DFT results

* α-cristobalite SiO2(101) with a single-silanol density of 4.9 nm⁻², band of the C-C stretch of CH3 bonded to C (mixed with the rock of CH3 bonded to C; one mode per cell) at the reacting site before the step O-Ru(EtCp)* + N2H4 → O-Ru(NHNH2)* + EtCpH (earlier: Ru(EtCp)(dmpd) binds at O-H and loses dmpd as Hdmpd; dmpd = 2,4-dimethylpentadienyl), 1.6 nm² cell: rev-vdW-DF2 mean length of the stretching bonds 1.529 Å